Simulation summary

Formula, System, Theory, Remark, O–Si bond length [Å]
amorphous SiO2 with 2.1 OSiMe3 and 2.1 OH per nm², surface O atom (bonded to 2 Si; 4.9 Å below the surface's top heavy atom; one of 17 alike), r2SCAN+rVV10, "one small patch, and a learned potential made the glass; the surface is metastable, as it has a lower form", 1.64